Computed values

| compound | space group | case | theory | remark | result |
|---|---|---|---|---|---|
| B31 nickel monosilicide | - | [100] axis strained uniaxially by -1% | PBEsol | - | electronic density of states near the Fermi level (within about 0.2 eV) 0.237 states/eV per atom; E_strain 0.585 meV/atom; tension-positive uniaxial stress -1.545 GPa |
| NiCu2Sn4 | C2/m | [001] axis strained uniaxially by +1% | r2SCAN+rVV10 | - | electronic density of states near the Fermi level (within about 0.2 eV) 0.329 states/eV per atom; E_strain 0.717 meV/atom; tension-positive uniaxial stress 1.097 GPa |
| rutile MoO2 | P42/mnm | +3.6% shear strain between [110] and [001] | r2SCAN | - | electronic density of states near the Fermi level (within about 0.2 eV) 0.209 states/eV per atom; spin polarisation of the electronic states near the Fermi level 100 %; maximum atom-resolved spin moment 1.370 μ_B; E_strain 4.822 meV/atom; shear stress 3.759 GPa |
| In2AlNSb2 | P3m1 | at 6 GPa | r2SCAN | - | electronic density of states near the Fermi level (within about 0.2 eV) 0.159 states/eV per atom; direction-averaged ω_p 2.384 eV; ω_p (basal plane) 2.601 eV; ω_p ∥ c 1.876 eV; orientation-averaged ρλ product 54.44 10⁻¹⁶ Ω m²; basal-plane ρλ 47.17 10⁻¹⁶ Ω m² |
| NbAl2Mn3 | P4/mmm | with the lattice vectors of HfAl2Mn3 | HSE06 | - | electronic density of states near the Fermi level (within about 0.2 eV) 0.403 states/eV per atom; spin polarisation of the electronic states near the Fermi level -25.00 %; maximum atom-resolved spin moment 4.265 μ_B |
| delta-AuSn | - | (0001) in-plane biaxial strain of -1.2% | HSE06 | - | electronic density of states near the Fermi level (within about 0.2 eV) 0.325 states/eV per atom; mean Fermi velocity ⟨v_F⟩ 11.36 10⁵ m/s; E_strain 3.255 meV/atom; mean in-plane stress (negative in compression) -1.976 GPa |
| Zr3AuZn2 | P4/mmm | - | HSE06 | - | electronic density of states near the Fermi level (within about 0.2 eV) 0.489 states/eV per atom |
| Al2In2PAs3 | C2/m | +2.4% biaxial strain in the (001) plane | HSE06 | - | electronic density of states near the Fermi level (within about 0.2 eV) 0.302 states/eV per atom; E_strain 10.69 meV/atom; mean in-plane stress (negative in compression) 3.438 GPa |
| In2GaTe2Se | P-3m1 | (11-20) in-plane biaxial strain of +3% | HSE06 | doubtful | electronic density of states near the Fermi level (within about 0.2 eV) 0.412 states/eV per atom |
| Zr2PtPd | Amm2 | - | BEEF-vdW | - | electronic density of states near the Fermi level (within about 0.2 eV) 0.613 states/eV per atom; mean Fermi velocity ⟨v_F⟩ 3.219 10⁵ m/s |
| Pb2CaSbBr2Cl | P4/mmm | - | PBEsol | - | electronic density of states near the Fermi level (within about 0.2 eV) 0.178 states/eV per atom |
| Cu3Au-type TiPt3 | - | [111] axis strained uniaxially by -1% | LAK | - | electronic density of states near the Fermi level (within about 0.2 eV) 0.342 states/eV per atom; mean Fermi velocity ⟨v_F⟩ 2.792 10⁵ m/s; E_strain 1.582 meV/atom; tension-positive uniaxial stress -3.249 GPa |